First-principles data

PBEsol+DMFT run on Fe5RuPd4 (Cmmm) finished: largest lasting moment of a d shell in the paramagnet = 2.662 μB, largest instantaneous moment of a d shell = 2.844 μB
PBEsol+DMFT run on Fe₂Rh₅Cu intermetallic (I4/mmm) finished: largest lasting moment of a d shell in the paramagnet = 2.524 μB, largest instantaneous moment of a d shell = 2.795 μB
PBEsol+DMFT run on NbWMoS6 (P3m1) finished: largest lasting moment of a d shell in the paramagnet = 0.191 μB, largest instantaneous moment of a d shell = 1.735 μB, mass enhancement of the quasiparticles = 1.118
PBEsol+DMFT run on YFeNi4 (F-43m) finished: largest lasting moment of a d shell in the paramagnet = 2.763 μB, largest instantaneous moment of a d shell = 2.870 μB
PBEsol+DMFT run on dicobalt boride (I4/mcm), at a pressure of 5 GPa finished: largest lasting moment of a d shell in the paramagnet = 0.438 μB, largest instantaneous moment of a d shell = 1.485 μB, mass enhancement of the quasiparticles = 1.754
PBEsol+DMFT run on nickel zinc antimonide (Ni₉ZnSb₂) (P4/mmm) finished: largest lasting moment of a d shell in the paramagnet = 0.275 μB, largest instantaneous moment of a d shell = 1.007 μB, mass enhancement of the quasiparticles = 1.763
PBEsol+DMFT run on MnFeGe (Pmmn) finished: largest lasting moment of a d shell in the paramagnet = 2.722 μB, largest instantaneous moment of a d shell = 3.084 μB
PBEsol+DMFT run on SrRh4P3 (P4/mmm), +1.2% shear strain between [110] and [001] finished: largest lasting moment of a d shell in the paramagnet = 0.037 μB, largest instantaneous moment of a d shell = 1.199 μB, mass enhancement of the quasiparticles = 1.061